r2SCAN run on Ag6BaSn2 [P4/mmm] (remark: metallic, and in good metals electrons carry most of the heat) finished: ratio of bulk modulus to shear modulus = 2.63, longitudinal wave speed cL = 3.42 km/s, shear wave velocity = 1.72 km/s, average speed of sound = 1.93 km/s, Debye temperature (ΘD) = 202 K, κL,min = 0.47 W/(m·K)
r2SCAN+rVV10 run on GdMnRbTe3 [Cmcm], Gd-155 Mossbauer data finished: Gd Mössbauer isomer shift with respect to a source in SmPd3 = 0.54 mm/s, nuclear quadrupole coupling constant of gadolinium = 2.41 mm/s, principal EFG component Vzz at the Gd site = 5.49 ×10²¹ V/m², EFG asymmetry (Gd) = 0.06
HSE06 run on Br4CsNi [C2/m] finished: calculated E_gap = 0.00 eV
r2SCAN run on RaGdB12 [P4/mmm] finished: average partial charge on radium by Bader partitioning = 1.41 e, average partial charge on gadolinium by Bader partitioning = 1.87 e, average partial charge on boron by Bader partitioning = -0.27 e
r2SCAN run on Pd2SnTb2 [P4/mbm] (remark: metallic, and in good metals electrons carry most of the heat) finished: ratio of bulk modulus to shear modulus = 2.90, longitudinal wave speed cL = 3.79 km/s, shear wave velocity = 1.84 km/s, average speed of sound = 2.07 km/s, Debye temperature (ΘD) = 220 K, κL,min = 0.53 W/(m·K)
r2SCAN+rVV10 run on C11H10Cl4N2Pd [P-1] finished: average partial charge on nitrogen by Bader partitioning = -1.25 e, average partial charge on hydrogen by Bader partitioning = 0.12 e, average partial charge on palladium by Bader partitioning = 0.77 e, average partial charge on carbon by Bader partitioning = 0.20 e, average partial charge on chlorine by Bader partitioning = -0.41 e
r2SCAN run on Ag2B2O6Zr [C2/m] finished: calculated Eg (direct) = 2.01 eV
r2SCAN run on Ca2AgZn4Si3 [P-4m2] finished: real part ε1 of the complex permittivity for 633 nm light = 5.9, Im(ε) at 633 nm = 15